KSbN2O8 (R-3, rhombohedral) | PBEsol0 | theoretical bandgap energy 4.53 eV